| Formula | Space group | Method | Real dielectric function ε_1(633 nm) | Imaginary part of the dielectric function at 633 nm |
|---|---|---|---|---|
| orthorhombic CoNi | Pnma | r²SCAN | -15 | 30 |
| rhombohedral KSn2P2 | R-3m | r²SCAN+rVV10 | 12 | 4.6 |
| tetragonal Mg2Pd5SnSi2 | P4/mbm | r²SCAN | -9.3 | 15 |
| monoclinic Zn2Al3 | C2/m | r²SCAN | -49 | 26 |
| L21 Ni2MnAl | - | r²SCAN | 1.2 | 12 |
| monoclinic SrPd9Ga3 | C2/m | r²SCAN | -4.2 | 19 |
| tetragonal HfZr2Pd2 | P4/mbm | r²SCAN | -6.6 | 19 |
| orthorhombic Zr4TiGa3 | Pmm2 | r²SCAN | 0.04 | 22 |
| orthorhombic Ta2Pd8Ga | Immm | r²SCAN | 14 | 30 |
| tetragonal TaRh5Zn4 | P4/mmm | r²SCAN | 0.66 | 19 |
| hexagonal Ta2Ni3Al | P6_3/mmc | r²SCAN | 0.53 | 25 |
| monoclinic Ru2Rh | Cm | r²SCAN | -9.0 | 51 |
| ScRh2Si | Cmcm | r²SCAN | 8.0 | 21 |
| hexagonal Th6TcIn2 | P-62m | r²SCAN | -14 | 27 |
| Y4AlTe3 | Cmmm | r²SCAN+rVV10 | 1.7 | 7.8 |
| tetragonal LiPd2Tl | I4/mmm | r²SCAN | -8.0 | 13 |
| orthorhombic Pt2FeAl | Pmmn | r²SCAN | -2.0 | 24 |
| monoclinic Ca2AgSn3 | Cm | r²SCAN | 0.15 | 23 |
| LaYSc2S4 | P2/m | r²SCAN | -5.2 | 2.3 |
| tetragonal MgNi4Si2 | I4/mcm | r²SCAN | -5.9 | 14 |
| tetragonal La2Pd4Ge3As | P4mm | r²SCAN | 0.96 | 11 |
| Nb2WMo6 | C2/m | r²SCAN | -2.0 | 29 |
| monoclinic YGa4 | P2_1/m | r²SCAN | 5.5 | 29 |
| orthorhombic CoRhPd | Cmcm | r²SCAN | -14 | 34 |
| YGeBi | Cmcm | r²SCAN+rVV10 | -1.5 | 17 |
| YAu4Al3 | P4/mmm | r²SCAN | -13 | 16 |
| orthorhombic MgPtZn | Imma | r²SCAN | -8.7 | 11 |
| orthorhombic La2Zn3Al5 | Ibam | r²SCAN | 0.85 | 29 |
| tetragonal La2Ni4AgAs3 | P-4m2 | r²SCAN | 2.9 | 17 |
| Ho2AlSi2 | Immm | r²SCAN | 6.0 | 20 |
| orthorhombic Y2IrSb | Amm2 | r²SCAN | 8.7 | 18 |
| Sc2Al3 | Fdd2 | r²SCAN | -5.5 | 16 |